Cu_i migration along the (10-12) twin boundary of WC-structure TaN
functional: GGA-PBEsol
remark: not checked against measurements; a path might leave an antisite behind
migration barrier in the easiest direction minus the bulk's: -3.70 eV
migration barrier in the easiest direction minus the bulk's, plus the segregation energy: -8.76 eV